## PuIn₂ (Cmmm), (100)-plane biaxial strain: +2.25%, cell clamped out of plane
GGA-PBEsol results
remark: not the ground state
average nearest-neighbour interatomic distance: 3.036 Å
shortest Pu–neighbor distance in the first coordination shell: 3.222 Å
maximum distance from Pu to its first-shell neighbors: 3.406 Å

## SrAg₂Pt (Cmcm), fixed SrMg₂Pt cell
r²SCAN results
average nearest-neighbour interatomic distance: 2.863 Å
avg. NN distance at the Ag site (6 neighbors): 2.887 Å

## Co₃Ga (I4/mmm), fixed Rh₃Ga cell
GGA-PBEsol results
average nearest-neighbour interatomic distance: 2.670 Å
avg. NN distance at the Co site (12 neighbors): 2.685 Å

## B20 CoSi (P2₁3), (110)-plane biaxial strain: +3%, cell clamped out of plane
r²SCAN results
average nearest-neighbour interatomic distance: 2.321 Å
shortest Co–neighbor distance in the first coordination shell: 2.309 Å
maximum distance from Co to its first-shell neighbors: 2.780 Å